{"compound": "RhIr", "space_group": "R-3m", "method": "r2SCAN", "formation energy [eV/atom]": -0.03}
{"compound": "AuAs2", "space_group": "C2/c", "method": "r2SCAN", "formation energy [eV/atom]": -0.04}
{"compound": "ZnIn2GeN4", "space_group": "I-42m", "method": "r2SCAN", "formation energy [eV/atom]": -0.17}
{"compound": "ZrRuGe", "space_group": "Ima2", "method": "r2SCAN", "formation energy [eV/atom]": -0.85}
{"compound": "Ti2Sn3", "space_group": "Cmce", "method": "r2SCAN", "formation energy [eV/atom]": -0.30}
{"compound": "Ti2NbB4", "space_group": "Imm2", "method": "r2SCAN", "formation energy [eV/atom]": -0.98}
{"compound": "Ta4GaC3", "space_group": "P63/mmc", "method": "r2SCAN", "formation energy [eV/atom]": -0.66}
{"compound": "Sr4OS3", "space_group": "Pmn21", "method": "r2SCAN", "formation energy [eV/atom]": -2.40}
{"compound": "Ba3Ta2O8", "space_group": "R-3m", "method": "r2SCAN", "formation energy [eV/atom]": -3.23}
{"compound": "LiGeS2", "space_group": "P-1", "method": "r2SCAN", "formation energy [eV/atom]": -0.82}
{"compound": "BaPbF4", "space_group": "P4/mmm", "method": "r2SCAN", "formation energy [eV/atom]": -3.36}
{"compound": "chalcopyrite MgSiAs2", "space_group": "I-42d", "method": "r²SCAN+rVV10", "formation energy [eV/atom]": -0.41}